Computed values

At the PET-OMat-S (machine-learned potential) level, monoclinic ordered Sc0.25In0.25Ga0.5BN2 (No. 5) shows a transverse speed of sound in a polycrystal of 4.737 km/s and an elastic Debye temperature of 755.5 K.

At the PET-OMat-S (machine-learned potential) level, orthorhombic Co5NiP3 (No. 38) shows a transverse speed of sound in a polycrystal of 3.104 km/s and an elastic Debye temperature of 470.4 K.

According to PET-OMAD-S (machine-learned potential), monoclinic CaAsP2 (No. 12) has a transverse speed of sound in a polycrystal of 2.878 km/s and an elastic Debye temperature of 348.9 K.

According to PET-MAD-S 1.6+D3(BJ) (machine-learned potential), monoclinic ordered InSe0.25S0.75 (No. 6) has a transverse speed of sound in a polycrystal of 1.985 km/s and an elastic Debye temperature of 225.6 K.

At the PET-OMAD-S (machine-learned potential) level, monoclinic ordered KNaSi0.75Ge0.25As2 (No. 5) shows a transverse speed of sound in a polycrystal of 1.701 km/s and an elastic Debye temperature of 189.4 K.

According to SevenNet-l3i5 (machine-learned potential), monoclinic ordered TiNiSi0.75Ge0.25 (No. 6) has a transverse speed of sound in a polycrystal of 3.266 km/s and an elastic Debye temperature of 458.7 K.

At the DFT-PBEsol level, TaNbN2 (Pc) shows a transverse speed of sound in a polycrystal of 4.703 km/s and an elastic Debye temperature of 702.8 K.

At the PET-OMat-S (machine-learned potential) level, TaNb3Mo2 (P-3m1) shows a transverse speed of sound in a polycrystal of 1.723 km/s and an elastic Debye temperature of 225.1 K.

At the MACE-MPA-0 (machine-learned potential) level, rhombohedral ordered InAl0.5Ga0.5O3 (No. 146) shows a transverse speed of sound in a polycrystal of 3.561 km/s and an elastic Debye temperature of 530.0 K.

According to MACE-MPA-0 (machine-learned potential), monoclinic Mg2HfGeO6 (No. 8) (remark: doubtful: it relaxed to a cell whose proportions differ from the given one's by over 8%) has a transverse speed of sound in a polycrystal of 2.791 km/s and an elastic Debye temperature of 408.6 K.

According to PET-OMat-S+D3(BJ) (machine-learned potential), In4AlP4As (Cm) has a transverse speed of sound in a polycrystal of 2.657 km/s and an elastic Debye temperature of 302.3 K.

At the PET-OMat-S (machine-learned potential) level, monoclinic Na3AgSb4Se7S (No. 8) shows a transverse speed of sound in a polycrystal of 1.746 km/s and an elastic Debye temperature of 193.0 K.

According to PET-OMat-S (machine-learned potential), MnCdV2O7 (C2) has a transverse speed of sound in a polycrystal of 2.500 km/s and an elastic Debye temperature of 346.4 K.

At the PET-OMat-S (machine-learned potential) level, trigonal Pt9Ga2Sn (No. 164) shows a transverse speed of sound in a polycrystal of 1.850 km/s and an elastic Debye temperature of 247.3 K.

According to PET-MAD-S 1.6+D3(BJ) (machine-learned potential), InBiSb2Se2Te4 (Pm) has a transverse speed of sound in a polycrystal of 1.549 km/s and an elastic Debye temperature of 163.6 K.

According to PET-MAD-S 1.6 (machine-learned potential), tetragonal Pt2Cd3InZn2 (No. 107) has a transverse speed of sound in a polycrystal of 1.374 km/s and an elastic Debye temperature of 178.0 K.

At the PET-MAD-S 1.6 (machine-learned potential) level, K3NaAu8 (P3m1) shows a transverse speed of sound in a polycrystal of 1.452 km/s and an elastic Debye temperature of 172.5 K.

At the DFT-PBEsol level, tetragonal FeCo4 (No. 139) shows a transverse speed of sound in a polycrystal of 3.303 km/s and an elastic Debye temperature of 501.2 K.

According to PET-MAD-S 1.6 (machine-learned potential), Ta6CN2 (P312) has a transverse speed of sound in a polycrystal of 2.814 km/s and an elastic Debye temperature of 392.8 K.

At the PET-OMAD-S (machine-learned potential) level, Cd3ZnTeSe3 (R3m) shows a transverse speed of sound in a polycrystal of 1.737 km/s and an elastic Debye temperature of 191.3 K.

At the PET-OMAD-S (machine-learned potential) level, triclinic ordered Sc0.125Ga0.125Al0.75N (No. 1) shows a transverse speed of sound in a polycrystal of 5.109 km/s and an elastic Debye temperature of 761.8 K.

At the DFT-PBEsol level, monoclinic SrMgO4 (No. 14) shows a transverse speed of sound in a polycrystal of 3.440 km/s and an elastic Debye temperature of 501.1 K.

According to PET-OMAD-S (machine-learned potential), orthorhombic ordered Mo0.5W0.5Si2 (No. 65) has a transverse speed of sound in a polycrystal of 4.492 km/s and an elastic Debye temperature of 622.1 K.

At the PET-MAD-S 1.6 (machine-learned potential) level, orthorhombic ordered GaP0.4Sb0.6 (No. 44) shows a transverse speed of sound in a polycrystal of 2.680 km/s and an elastic Debye temperature of 302.2 K.